formula & system & method & remark & result \\
\hline
(101) surface of α-cristobalite SiO$_2$ with a single-silanol density of 4.9 nm⁻² & etch step (*CH2)(*O)2SiF + H(g) → (*CH2)(*O)SiHF + *O• (H• breaking the Si-O back bond, from the Si side; CH2 in place of one of the site's O neighbours), 1.63 nm² surface cell & rev-vdW-DF2//r2SCAN+rVV10 & r2SCAN+rVV10 missed its lab check on barriers; a lower path may exist; semilocal DFT tends to lower or remove radicals' barriers; the saddle may be that of another motion & activation energy from the adsorbed state 1.97 eV; TS energy relative to isolated reactants 1.89 eV; reverse activation barrier 0.06 eV; overall reaction barrier, taken as the greatest climb from any state to one after it 1.97 eV \\
H-Si(110) surface with each top Si atom singly terminated & etch step (*Si)(*SiH)2Si• + CF4(g) → (*Si)(*SiH)2SiF + CF3(g) (the dangling bond taking F from CF4), 1.25 nm² surface cell & r2SCAN+rVV10 & this method missed its lab check on barriers; semilocal DFT tends to lower or remove radicals' barriers & activation energy from the adsorbed state 1.26 eV; TS energy relative to isolated reactants 1.12 eV; reverse barrier from the adsorbed products 1.60 eV; effective barrier (largest energy rise from an earlier to a later state along the pathway, including desorption) 1.26 eV \\
Ge(111) with one H atom bonded to every first-layer Ge atom & reaction Ge-H* + Si2Cl6 → Ge-Si(SiCl3)Cl2* + HCl (ligand exchange on a hydrogen-ended surface; SiCl3 = trichlorosilyl), 1.25 nm² surface cell & r2SCAN+rVV10 & not checked against measurements & activation energy from the adsorbed state 2.08 eV; E$_{TS}$ relative to separated reactants 1.75 eV; reverse barrier from the adsorbed products 1.56 eV; overall reaction barrier, maximum energy rise from any state to a subsequent state, including product desorption 2.08 eV \\